Calculated properties

aminated (001) surface of monoclinic HfO2 with 3.8 bridging NH2 and 3.8 bridging OH groups per nm², Cl atom (bonded to Mo, and to Hf of the surface; accepting an H bond from N) of intact adsorbed MoO2Cl2, 0.95 nm⁻² coverage
functional: HSE06 ΔSCF on r2SCAN+rVV10 geometries
remark: its lab check passed, but had no case like this; the surface is metastable, as it has a lower form
binding energy E_b of the chlorine 2p3/2 level with respect to the vacuum level of the surface without adsorbates (calibrated to one measured line): 202.82 eV

non-crystalline MgSiO3, reaction Si-O + HCl → Si-Cl + H-O of one molecule with one Si-O bond, at one 1.63 Å bond chosen for a low-energy saddle point, where the Si under attack has 4 O neighbours and the leaving O has 1 Si and 2 Mg, its other bonds lying at 113° and 127° to this one
functional: rev-vdW-DF2 on r2SCAN+rVV10 geometries
remark: the same calculation in r2SCAN+rVV10 missed its lab check on reaction energies; a learned potential made the glass; other bonds change too; the search is unsure in glasses with a metal; the molecule falls apart with no barrier; the attacked bond doesn't fully break
reaction energy ΔE referenced to the isolated molecule and the bare glass, negative if favorable: 0.51 eV

Co(0001) (clean surface), ordered monolayer of the carboxylic acid C12H24O3 (R-COOH → RCOO* + ½ H2, R = 11-hydroxyundecyl), packing density 5.44 molecules/nm², 2 per supercell
functional: r2SCAN+rVV10 on rev-vdW-DF2 geometries
remark: not checked against measurements
energy of reaction per attached molecule starting from the unfunctionalised substrate and the gas (negative if downhill): -2.19 eV
substrate work function before coating: 5.12 eV

wurtzite GaN (P63mc), Co on Ga's site, charge +1, spin 5/2, about C3v symmetry, nucleus: Ga with 4 N at 1.94 to 1.99 Å, 3.2 Å from the atom with the most spin, mean of 3 alike
functional: r2SCAN on HSE06 geometries
⁶⁹Ga quadrupole coupling constant: 16.1 MHz
atomic spin population (Voronoi partitioning): 0.011 electrons

wurtzite ZnO (P63mc), Ru on Zn's site, net spin 0 μB at charge +2 and 1 μB at charge +1, in a metastable form at charge +1
functional: DD-r2SCAN + one-dimensional multiphonon theory with HSE06 coupling
remark: a lower electronic state was found; the carrier changes its orbital on the way; such values missed their lab check badly, and real capture can be far faster
direct multiphonon hole capture cross-section at 300 K, charge state +1: 6.9e-20 cm²

MgO (Fm-3m), Ti_{Mg}–B_{Mg} pair, charge +3, Cs symmetry, local vibrational mode: the 2nd highest of 4
functional: r²SCAN
remark: its lab check passed, but had no case like this
harmonic frequency: 1146 cm^-1
harmonic local-mode frequency with boron-10 substituted for the defect's boron-11 atom: 1187 cm^-1
harmonic wavenumber after ¹⁶O → ¹⁸O isotopic substitution of one oxygen atom 1.41 Å from the defect's boron: 1137 cm^-1

TaN (Fm-3m), unsupported 1.87-nm-thick nanosheet with (110) faces, made, number of atomic layers: 12, T: 300 K, transport axis: [001]
functional: PBEsol on rescaled r2SCAN geometries
remark: not checked against measurements
ballistic conductance per unit width: 15.3 G₀/nm
ballistic conductance per unit area: 0.639 ×10¹⁵ S/m²
specific ballistic conductance (G/A) divided by its bulk value: 0.426
(σ/τ)/(σ/τ)_bulk at equal constant τ: 0.191
majority-spin ballistic conductance fraction G_maj/(G_maj + G_min): 49 %

amorphous In-Ga-Zn-O (In:Ga:Zn = 3:2:1), O atom (bonded to 1 In, 1 Ga and 1 Zn; 2.59 Å from the defect) at interstitial H (charge -1; as a hydroxyl; nearest metals Ga at 2.4 Å, In at 2.8 Å, Zn at 2.9 Å, Zn at 3.0 Å and Ga at 3.6 Å)
functional: r²SCAN
remark: such values missed their lab check; a learned potential made the glass; it may ionize in a larger cell; metals trap two of the electrons, and in HSE06 such forms are almost never as stable as charge +1; includes a lasting rearrangement of the glass
nuclear quadrupole coupling constant C_Q of ¹⁷O: 4.53 MHz
quadrupole asymmetry parameter η: 0.33

interstitial Fe in organosilicate glass (SiCOH) with CH2 making up a quarter of the inter-silicon bridges, defect charge 0, energetically preferred site of each cell, arithmetic mean over cells
functional: PBEsol on r2SCAN geometries
remark: not checked against measurements; the glass is a bond-switching model
solution energy relative to bulk Fe: 3.98 eV
incorporation energy relative to an isolated Fe atom: -1.68 eV

fluorine interstitial (F_i) in a-In-Ga-Zn-O with In:Ga:Zn = 2:1:2, average over sites
functional: HSE06
remark: a learned potential made the glass; not checked against measurements; a lower hop is often missed; one hop doesn't show how mobile it is
minimum migration barrier for a single F hop in the -1 charge state: 0.77 eV

cluster of 2 Mo atoms on the bare InP(110) surface, lowest-energy configuration found, surface reaction allowed
functional: r2SCAN+rVV10
remark: this method missed its lab check; an atom lies within the surface; the lowest form lies wholly beneath the top layer; it reacts with the surface, and a lower structure may well be missing
average adatom–adatom binding energy per atom of the cluster, isolated-adatom reference (positive = attractive): 0.65 eV
E/atom above the bulk metal: 1.64 eV
cohesive energy per atom of the adsorbed cluster, including its bonding to the surface, vs. free atoms (positive = bound): 4.35 eV

amorphous gallium-zinc oxide (1:1 Ga:Zn), O atom (bonded to 1 Ga and 2 Zn; 2.54 Å from the defect) at an O vacancy with one H 2.2 Å away (charge -1; as H on metal; the missing O was bonded to 2 Ga and 2 Zn; the metals nearest to the vacant site are Ga at 1.4 Å, Ga at 1.6 Å, Zn at 2.1 Å, Zn at 2.6 Å and Zn at 2.7 Å)
functional: r²SCAN
remark: not checked against measurements; a learned potential made the glass; metals trap two of the electrons; without the cell's charged background, about 0.2 eV higher per unit of positive charge; with the core hole its sign may differ
initial-state O 1s binding energy relative to the average for oxygen in the defect-free film: -0.21 eV
O 1s BE shift (initial state only, same atom, defective minus pristine): -0.08 eV

an O vacancy in amorphous In-Ga-Mg oxide (In:Ga:Mg = 1:1:1), mean over sites
functional: HSE06 (relaxed in HSE06) + transition-state theory with r2SCAN prefactors
remark: a learned potential made the glass; not checked against measurements
log₁₀ Γ_v (Γ_v in s⁻¹), minimum-barrier vacancy hop, charge +2, T = 100 °C: 4.6
log₁₀ Γ_v (Γ_v in s⁻¹), minimum-barrier vacancy hop, charge +2, T = 250 °C: 7.0
log₁₀ Γ_v (Γ_v in s⁻¹), minimum-barrier vacancy hop, charge +2, T = 400 °C: 8.3

Ga vacancy near the GaN(1-100)/SiO2 interface, 4.3 Å from the interface 2 plane, in GaN, coordinated to 4 N
functional: HSE06
remark: one site in one model; the defect moves or rebonds away from this site
total spin moment in charge state +1: 0.00 μ_B
shortest N-N distance across the vacancy in charge state +1: 1.12 Å

amorphous Ga-Zn oxide (Ga:Zn = 1:5), O atom (bonded to 1 Ga and 2 Zn; 2.88 Å from the defect) at interstitial H (charge -1; as H on metal; nearest metals Zn at 1.6 Å, Zn at 1.7 Å, Zn at 3.1 Å, Zn at 3.5 Å and Ga at 3.5 Å)
functional: r²SCAN
remark: not checked against measurements; a learned potential made the glass; usually not the lowest form at this charge; includes a lasting rearrangement of the glass; without the cell's charged background, about 0.2 eV higher per unit of positive charge; with the core hole its sign may differ
initial-state O 1s binding energy relative to the average for oxygen in the defect-free film: -0.40 eV
O 1s BE shift (initial state only, same atom, defective minus pristine): -0.38 eV

wurtzite BeO (P63mc), Fe_{Be} defect
functional: HSE06
remark: this method missed its lab check on levels
ZPL energy for electron capture by the +1 charge state: 6.17 eV
Franck–Condon relaxation energy on electron trapping by the +1 charge state: 1.07 eV
average vibrational quantum for electron capture by a centre of charge +1: 113 meV
lower limit of the Huang-Rhys parameter for electron capture at q = +1: 9.5
classical electron capture barrier for charge state +1: 6.05 eV
emission peak energy for radiative electron capture in charge state +1: 5.09 eV